Relaxed structures from a DFT study of Zn on Al's site next to a vacancy of Al in Al2O3 (R-3c)

They can include metastable forms, forms that only their symmetry keeps from distorting, and reference structures, such as a clean host or a free molecule. Many lattices were held, and may come from another functional. Learned potentials proposed many of the starting structures, and made any amorphous part.

A supercell with the defect (74 Al, 114 O and 1 Zn atoms, charge -2, net moment 2 μB), relaxed in HSE06:
189
Lattice="4.7596 10.9917 -4.3321 7.1393 -9.6178 -4.3321 -11.8989 -1.374 -4.3321" pbc="T T T"
Al 0.001 0 -11.078
Al -0.006 -2.738 -10.585
Al -2.372 1.367 -10.611
Al 2.383 1.375 -10.588
O -3.202 -0.001 -9.855
O -3.108 -5.396 -9.75
O -0.913 -4.132 -9.77
O -3.091 -2.876 -9.779
O -0.712 -1.252 -9.766
O 4.028 -1.261 -9.753
O 6.218 0.001 -9.767
O -0.697 1.285 -9.785
O 4.031 1.265 -9.755
O -3.11 2.859 -9.753
O 1.652 -2.853 -9.744
O 1.471 0.003 -9.749
O 1.653 2.856 -9.746
O -0.926 4.113 -9.747
O -3.122 5.372 -9.741
Al -4.813 2.664 -8.973
Al -4.762 -5.499 -8.907
Al -0.018 -5.489 -8.899
Al 2.387 -1.364 -8.893
Al 7.143 -1.363 -8.904
Al -2.421 -1.294 -8.91
Al 0.004 2.741 -8.909
Al 4.766 2.743 -8.901
Al -2.398 6.858 -8.903
Al -4.761 -8.249 -8.429
Al -2.397 -4.103 -8.445
Al 2.373 -4.107 -8.407
Al 0.001 0.001 -8.441
Al 4.782 0.01 -8.406
Al 9.506 0.01 -8.416
Al -2.385 4.102 -8.435
Al 2.379 4.113 -8.428
Al -4.759 8.247 -8.424
O -1.639 -2.65 -7.655
O -1.633 -0.043 -7.657
O -3.829 -9.617 -7.588
O -6.404 -8.347 -7.593
O -1.656 -8.348 -7.573
O -4.034 -6.773 -7.58
O 0.721 -6.749 -7.584
O -6.229 -5.506 -7.588
O -1.468 -5.489 -7.586
O 3.296 -5.481 -7.572
O -4.043 -4.269 -7.582
O 0.719 -4.221 -7.578
O 5.49 -4.234 -7.585
O -6.404 -2.657 -7.569
O 7.878 -2.652 -7.596
O 3.117 -2.634 -7.58
O -3.804 -1.546 -7.627
O 0.935 -1.368 -7.586
O 5.678 -1.408 -7.633
O 10.45 -1.374 -7.596
O 3.12 -0.113 -7.579
O 7.871 -0.125 -7.608
O 0.743 1.487 -7.583
O 5.483 1.494 -7.597
O 10.29 1.494 -7.639
O -3.932 1.697 -7.552
O -6.212 2.748 -7.581
O 3.292 2.749 -7.586
O 8.078 2.748 -7.601
O -1.442 2.754 -7.574
O -4.022 3.986 -7.576
O 0.73 4.011 -7.581
O 5.459 4.041 -7.63
O -6.404 5.603 -7.583
O -1.664 5.593 -7.576
O 3.1 5.606 -7.586
O -3.844 6.861 -7.58
O 0.91 6.852 -7.555
O -6.402 8.128 -7.584
O -1.658 8.123 -7.575
O -4.031 9.726 -7.572
O -6.519 -0.142 -7.52
Al -7.118 1.343 -6.776
Al -7.148 -6.878 -6.745
Al -2.381 -6.866 -6.739
Al 2.37 -6.858 -6.725
Al -4.795 -2.799 -6.703
Al -0.02 -2.717 -6.742
Al 4.771 -2.734 -6.732
Al 9.523 -2.743 -6.744
Al -2.302 1.341 -6.712
Al 2.394 1.368 -6.728
Al -4.767 5.504 -6.725
Al -0.01 5.488 -6.733
Al 4.754 5.493 -6.744
Al -2.38 9.621 -6.732
Al 7.153 1.369 -6.529
Al 2.381 -9.609 -6.261
Al -4.77 -5.513 -6.262
Al -0.006 -5.484 -6.258
Al 4.762 -5.494 -6.253
Al 7.155 -1.378 -6.278
Al -7.153 -1.347 -6.278
Al -9.509 2.744 -6.26
Al 4.762 2.744 -6.279
Al 0.02 2.752 -6.26
Al -2.379 6.874 -6.254
Al 2.371 6.867 -6.257
Al 7.133 6.864 -6.258
Al 2.406 -1.376 -6.232
Al -4.775 2.779 -6.202
Zn -2.371 -1.381 -6.076
O 6.398 0.027 -5.522
O 6.368 2.714 -5.534
O 4.034 -9.73 -5.435
O 1.647 -8.127 -5.423
O 6.41 -8.129 -5.429
O -0.927 -6.868 -5.424
O 3.839 -6.863 -5.419
O -3.117 -5.63 -5.412
O 1.649 -5.604 -5.422
O 6.414 -5.61 -5.418
O -5.534 -4.054 -5.41
O -0.738 -4.006 -5.419
O 4.038 -4.015 -5.414
O -3.398 -2.877 -5.373
O 1.496 -2.77 -5.414
O 6.226 -2.769 -5.432
O -8.068 -2.749 -5.403
O -10.258 -1.487 -5.393
O -5.493 -1.501 -5.405
O -0.581 -1.494 -5.375
O 4.054 -1.48 -5.405
O -7.888 0.118 -5.372
O 1.669 0.116 -5.412
O -3.175 0.258 -5.407
O -10.442 1.373 -5.416
O -5.688 1.391 -5.412
O -0.905 1.379 -5.411
O 3.842 1.38 -5.413
O -7.869 2.643 -5.415
O 1.656 2.636 -5.416
O -3.104 2.693 -5.385
O -0.722 4.233 -5.412
O 4.02 4.242 -5.425
O -5.496 4.253 -5.402
O -3.307 5.507 -5.412
O 1.461 5.487 -5.412
O 6.209 5.499 -5.418
O -0.727 6.752 -5.42
O 4.026 6.762 -5.421
O 6.41 8.348 -5.41
O 1.651 8.353 -5.429
O 3.837 9.612 -5.428
Al 4.75 -8.247 -4.573
Al -2.386 -4.144 -4.567
Al 2.392 -4.133 -4.573
Al -9.524 -0.001 -4.565
Al -4.783 0.004 -4.586
Al 0.029 0.011 -4.558
Al 4.924 0.088 -4.55
Al -2.374 4.145 -4.562
Al 2.384 4.114 -4.572
Al 4.755 8.245 -4.574
Al 2.376 -6.896 -4.076
Al -4.768 -2.765 -4.082
Al 0.02 -2.741 -4.093
Al 4.758 -2.723 -4.101
Al 2.422 1.349 -4.084
Al -7.155 1.379 -4.104
Al -2.406 1.398 -4.082
Al 0.007 5.496 -4.093
Al 4.765 5.489 -4.095
O 3.1 -5.392 -3.251
O -1.655 -2.86 -3.262
O -4.026 -1.257 -3.265
O -6.221 0.005 -3.254
O -1.462 0.004 -3.265
O 3.111 5.385 -3.255
O 0.919 -4.122 -3.248
O 3.111 -2.873 -3.238
O 0.737 -1.265 -3.217
O 3.263 -0.027 -3.225
O -4.045 1.28 -3.227
O 0.739 1.262 -3.249
O -1.648 2.866 -3.242
O 3.1 2.867 -3.247
O 0.92 4.12 -3.249
Al -2.379 -1.374 -2.41
Al 2.386 -1.381 -2.399
Al 0.005 2.745 -2.408
Al 0.004 -0.005 -1.921
